Calculated properties

La₄Zn₃Bi₈ in Fmm2, neutral Bi vacancy defect (VBi) (site 2 of 3), relative to the pure elements, supercell of 30 atoms | GGA-PBEsol (remark: doubtful) | ΔEf 1.59 eV
IrAu2Zn5 in C2/m, neutral B interstitial, 32-atom cell, from the pure elements | r²SCAN+SOC (remark: doubtful: it includes the strain energy of another functional's geometry) | ΔEf 1.25 eV
SrZn₃Ga₉ in P1̄, neutral Ga vacancy defect (VGa) (next to 10 Ga, 1 Sr and 3 Zn), relative to the pure elements, supercell of 26 atoms | SOGGA (remark: doubtful: it includes the strain energy of another functional's geometry) | ΔEf 0.65 eV
Ge₂Si₃ in I4̄m2, neutral Si vacancy defect (VSi) (site 2 of 3), germanium-rich, 30 atoms/cell | r2SCAN meta-GGA | ΔEf 3.93 eV
Ti₃CrC₄ in R3̄m, neutral Ti vacancy defect (VTi) (site 2 of 2), relative to the pure elements, supercell of 32 atoms | r²SCAN+rVV10 (remark: doubtful: it includes the strain energy of another functional's geometry) | ΔEf 9.15 eV
TiCo₂B₄ in Immm, neutral Co vacancy defect (VCo), relative to the pure elements, supercell of 35 atoms | HSE06 hybrid DFT (remark: doubtful: it includes the strain energy of another functional's geometry) | ΔEf 2.27 eV
ScCu9Al2 in C2/m, neutral Cu-on-Al antisite, 36-atom cell, from the pure elements | mBEEF (remark: doubtful: it includes the strain energy of another functional's geometry) | ΔEf 0.94 eV
alpha-Sr₂CuB₂O₆, neutral Cu antisite on the Sr site (CuSr), relative to the pure elements, supercell of 44 atoms | r2SCAN meta-GGA | ΔEf 7.06 eV